## shcherbinaite (divanadium pentoxide)
r2SCAN, of the electrons alone, at long wavelengths results
linear birefringence: 0.528
refractive index: 2.237
lab value: refractive index 2.42

## MnGa₄O₈ (C2/m)
HSE06, on the structure from r2SCAN, of the electrons alone, at long wavelengths results
linear birefringence: 0.234
refractive index: 2.043

## lithium niobite (P6₃/mmc)
HSE06, of the electrons alone, at long wavelengths results
linear birefringence: 1.337
refractive index: 2.841

## MgBeSn₂P₄ (I4̄)
r2SCAN, of the electrons alone, at long wavelengths results
linear birefringence: 0.007
refractive index: 3.031

## Zn₂GaO₂N (Cmc2₁)
r2SCANh, of the electrons alone, at long wavelengths results
linear birefringence: 0.042
refractive index: 2.081

## cesium tetrafluoroarsenite (P2₁)
PBE0, of the electrons alone, at long wavelengths results
linear birefringence: 0.057
refractive index: 1.427

## wurtzite MgTe (P63mc)
r2SCAN, of the electrons alone, at long wavelengths results
linear birefringence: 0.022
refractive index: 2.226

## KIO4 (I41/a)
HSE06, of the electrons alone, at long wavelengths results
linear birefringence: 0.022
refractive index: 1.566
lab value: refractive index 1.6205 (tetragonal, at 589 nm)

## Ca₂V₃O₈ (C2/m)
HSE06, on the structure from r2SCAN+U, of the electrons alone, at long wavelengths results
linear birefringence: 0.389
refractive index: 2.082

## CuZn2AlTe4 (I-4)
r2SCAN, of the electrons alone, at long wavelengths results
linear birefringence: 0.016
refractive index: 2.865

## hafnon (hafnium(IV) silicate)
r2SCAN, of the electrons alone, at long wavelengths results
linear birefringence: 0.052
refractive index: 1.925

## langasite-type lanthanum gallium germanate
r2SCAN, of the electrons alone, at long wavelengths results
linear birefringence: 0.002
refractive index: 1.951